Formula & Symmetry & Case & Theory & Remark & Lattice thermal conductivity in its best direction at 300 K by the Boltzmann equation in HSE06 [W/(m K)] & Mean lattice thermal conductivity with one isotope of each element at 300 K by the Boltzmann equation in HSE06 [W/(m K)] & Lattice thermal conductivity along a at 300 K by the Boltzmann equation in HSE06 [W/(m K)] & Lattice thermal conductivity along b at 300 K by the Boltzmann equation in HSE06 [W/(m K)] & Lattice thermal conductivity along c at 300 K by the Boltzmann equation in HSE06 [W/(m K)] \\
\hline
Mg₃MnO₄ & Pm3̄m & temperature: 300, grain: 20 & HSE & without scattering by spins & 23.87 & 24.47 & 23.87 & 23.87 & 23.87 \\